When trigonal Sn4Ni3Pt2 (space group P3m1) is calculated with DFT (PBEsol), the density of states within about 0.2 eV of the Fermi energy is 0.456 states/eV per atom, the arithmetic mean of the Voigt and Reuss shear moduli is 56.62 GPa, the modulus of elasticity (Hill average) is 150.1 GPa, the elastic stiffness coefficient c11 is 212.6 GPa, the elastic stiffness coefficient c12 is 125.1 GPa and the elastic stiffness coefficient c13 is 87.30 GPa.
When Zn3PrBi2 (space group P-3m1) (+3.6% biaxial strain in the (0001) plane) is calculated with DFT (r2SCAN), the density of states within about 0.2 eV of the Fermi energy is 0.915 states/eV per atom, the spin polarization near E_F is 68.82 % and the largest on-site spin moment is 2.122 Bohr magnetons.
When tetragonal Ti2SrEuO6 (space group I-42m) is calculated with mBEEF, the density of states within about 0.2 eV of the Fermi energy is 1.046 states/eV per atom, the spin polarization near E_F is 96.25 % and the largest on-site spin moment is 6.604 Bohr magnetons.
We ran r2SCAN+D4 on In3PAs2 (space group Immm) and found that its density of states within about 0.2 eV of the Fermi energy is 0.517 states/eV per atom.
We ran AM05 on Ti2AuNiCu2In2 (space group P-4m2) (on the lattice of Zr2AuNiCu2In2) and found that its density of states within about 0.2 eV of the Fermi energy is 0.374 states/eV per atom.
When orthorhombic Ru3Nb2Ti3 (space group Cmmm) ([010], [100] shear strain component = +1.5%) is calculated with vdW-DF-cx, the density of states within about 0.2 eV of the Fermi energy is 0.727 states/eV per atom.
We ran DFT (PBEsol) on cubic NbSb (space group P213) and found that its density of states within about 0.2 eV of the Fermi energy is 0.798 states/eV per atom, its arithmetic mean of the Voigt and Reuss shear moduli is 81.09 GPa, its modulus of elasticity (Hill average) is 206.1 GPa, its elastic stiffness coefficient c11 is 265.9 GPa, its elastic stiffness coefficient c12 is 91.64 GPa and its elastic stiffness coefficient c44 is 77.30 GPa.
When tetragonal SnHfSr2S6 (space group P4mm) is calculated with hybrid DFT (HSE06), the density of states within about 0.2 eV of the Fermi energy is 0.063 states/eV per atom.